Computed values

crystal & space group & system & functional & remark & result \\
\hline
amorphous Ga-Zn mixed oxide with a molar Ga-to-Zn ratio of 2:1 & - & O atom (bonded to 1 Ga and 2 Zn; 3.83 Å from the defect) at an O vacancy (charge +2; the missing O was bonded to 2 Ga and 2 Zn; nearest metals Ga at 2.2 Å, Zn at 2.4 Å, Ga at 2.4 Å, Zn at 2.7 Å and Zn at 2.8 Å) & r2SCAN & not checked against measurements; a learned potential made the glass; without the cell's charged background, about 0.2 eV higher per unit of positive charge; with the core hole its sign may differ & O 1s binding energy shift in the initial-state approximation, relative to the O mean in the pristine film -0.07 eV; initial-state ΔBE(O 1s) vs. the same atom without the defect 0.27 eV \\
O interstitial near the amorphous Al$_2$O$_3$/amorphous InGaZnO$_4$ interface & - & 0.5 Å inward from interface 2 in amorphous InGaZnO$_4$, bonded to 1 O + 1 Zn at q = +2 and to 1 Al + 2 In + 1 Zn at q = -2 & r2SCAN & one site in one model; shallow levels aren't counted; includes a wider rearrangement of the stack; its depth differs with its charge & q(E$_F$ = E$_{VBM}$), a-InGaZnO$_4$ 1 e; stable charge state at the CBM of amorphous InGaZnO$_4$ -2 e \\
gaseous GeH3(NCO) & - & name: (isocyanato)germane & G0W0@ωB97X-D3(BJ)//ωB97X-D3(BJ) & not checked against measurements & E$_B$ of occupied level 6 (numbered from the HOMO, degenerate levels grouped) 20.4 eV; E$_B$ of occupied level 7 (numbered from the HOMO, degenerate levels grouped) 28.8 eV; E$_B$ of occupied level 8 (numbered from the HOMO, degenerate levels grouped) 33.7 eV \\
bare Ni(111) & - & surface Ni atom (bonded to 9 Ni, and to O and C of the adsorbate; 0.1 Å above the adsorbate-free surface's top heavy atom; one of 2 alike) beside reacted Mo(CO)6 (split into C5MoO5 (on Ni) and CO (on Ni)), coverage 1.20 per nm² & r²SCAN ΔSCF on r²SCAN+rVV10 geometries & its lab check passed, but had no case like this; its calibration, in a metal, may not carry over; other products may be lower; about the mean of a spin-split line & binding energy of the Ni 2p3/2 photoemission line (zero at the Fermi level, calibrated using one measured line) 851.93 eV \\
wurtzite GaN & P6$_3$mc, hexagonal & Pb$_\text{Ga}$ defect, charge 0, spin 1/2, about C3v symmetry, nucleus: Ga with 4 N at 1.93 to 1.96 Å, 5.26 Å from the atom with the most spin, mean of 3 alike & PBEsol on HSE06 geometries & - & ⁶⁹Ga quadrupole coupling constant 5.60 MHz; net spin within the atom's Voronoi cell 0.004 electrons \\
HfO2 & Pca21 & Mg on Hf's site next to Si on Hf's site, charge -1, spin 1/2, about C1 symmetry, nucleus: Mg with 6 O at 2.03 to 2.40 Å, part of the defect, 2.84 Å from the atom with the most spin & HSE06 & this charge is never the stable one; the electron may be partly the host's own; the isotropic part lacks core polarization & isotropic hyperfine constant a(²⁵Mg) 0.54 MHz; anisotropic ²⁵Mg hyperfine coupling constant b (A∥ = a + 2b) -0.16 MHz \\
amorphous Ga-Zn mixed oxide with a molar Ga-to-Zn ratio of 5:1 & - & Zn atom (bonded to 4 O; to 5 O without the defect; 3.71 Å from the defect) at an O vacancy holding one H (charge +1; as H on metal; the missing O was bonded to 3 Ga; nearest metals Ga at 1.6 Å, Ga at 2.0 Å, Ga at 3.0 Å, Ga at 3.1 Å and Zn at 3.3 Å) & HSE06 on r²SCAN geometries & such values missed their lab check; a learned potential made the glass; includes a lasting rearrangement of the glass & ⁶⁷Zn NMR quadrupolar coupling parameter C_Q -15.0 MHz \\
metal-insulator-metal stack (monoclinic HfO$_2$(010), Mo(110) electrodes, O excess of 5.6 atoms/nm²) & - & O atom (bonded to 4 Hf at 2.12 to 2.21 Å; 2.6 Å from the defect's centre; 4.2 Å into the monoclinic HfO2(010) from the electrode's outer plane) at N on O's site (4.5 Å into the monoclinic HfO2(010) from the electrode's outer plane) in a stack & LAK ΔSCF on r²SCAN geometries & atoms' shifts narrowly missed their lab check; one small model of the interface; the shift's zero is unsure by a few tenths of an eV & O 1s binding energy shift referenced to the average in defect-free monoclinic HfO$_2$(010) at 3–5.5 Å from the metal 0.09 eV \\
MgZnO2 & Pmc21 & Au on Zn's site, an ordered alloy, with the pure elements as reservoirs & rev-vdW-DF2 with HSE06 band edges & not checked against measurements & formation energy ΔE$_f$ with the Fermi level at the center of the bandgap 4.94 eV; equilibrium charge state for a mid-gap Fermi level 0.00 e \\
isolated Ir adatom on Al(111) under 1.5% biaxial compressive strain & - & - & PBEsol & the same calculation in r2SCAN+rVV10 missed its lab check on metal adatoms & atomic adsorption energy with respect to the isolated atom (negative means binding) -7.493 eV \\
O interstitial in an Ru(0001)/amorphous Al$_2$O$_3$/Ru(0001) stack & - & distance 3.6 Å to the electrode's outermost atomic plane, interface 1, in the a-Al$_2$O$_3$ layer, 10.5×10¹³ cm⁻² & LAK & one site in one model; the defect moves or rebonds away from this site & defect-induced gain in Bader electrons of the electrode -1.06; net atomic charge of O from Bader analysis -1.74 e \\
Cl-covered Ge(111) & - & reaction GeH4(g) + Cl* → GeH3* + HCl(g) (exchange with a surface group; the two bonds swap partners) at a surface Ge atom, 1.25 nm² cell & r²SCAN+rVV10 & - & product-state bond length of the newly formed Ge–Ge bond 2.45 Å \\
Sc adatom on a free-standing 1T-PtS$_2$ monolayer with a nearest-neighbour S divacancy across the layer, one vacancy in the top and one in the bottom face & - & - & rev-vdW-DF2 on r²SCAN+rVV10 geometries & the same calculation in r2SCAN+rVV10 missed its lab check; the empty opening is metastable; a lower state that displaces an atom of the sheet isn't counted & adsorption energy at the most stable site, relative to the isolated atom (positive = bound) 6.61 eV; most favorable site energy, adatom on the perfect sheet as reference -2.27 eV \\
reaction Ir(hfac)(CO)2* → Ir(hfac)(CO)* + CO* on Ir(100) & - & hfac: hexafluoroacetylacetonate & harmonic transition-state theory on r²SCAN+rVV10//rev-vdW-DF2 & the same calculation in rev-vdW-DF2 missed its lab check on barriers; a bond is so stretched that an adsorbate may be little more than its pieces; the barrier may be too low, as DFT didn't follow the whole path; it probably has a faster way to split & log₁₀(k_−1/s⁻¹), reverse step, per site with θ = 1 for each reacting adsorbate, T = 300 °C 2.7 \\
gaseous Fe(acac) & - & name: (acetylacetonato)iron & G0W0@ωB97X-D3(BJ)//ωB97X-D3(BJ) & not checked against measurements; a ground state's spin is unsure & E$_B$ of occupied level 31 (numbered from the HOMO, degenerate levels grouped) 19.5 eV; E$_B$ of occupied level 32 (numbered from the HOMO, degenerate levels grouped) 22.8 eV; E$_B$ of occupied level 33 (numbered from the HOMO, degenerate levels grouped) 24.1 eV; E$_B$ of occupied level 34 (numbered from the HOMO, degenerate levels grouped) 24.9 eV; E$_B$ of occupied level 35 (numbered from the HOMO, degenerate levels grouped) 31.7 eV; E$_B$ of occupied level 36 (numbered from the HOMO, degenerate levels grouped) 32.3 eV \\
gaseous Mo(HCOO)F4 & - & - & ωB97M-V//ωB97X-D3(BJ) & - & multiplicity of the most stable spin state 2 \\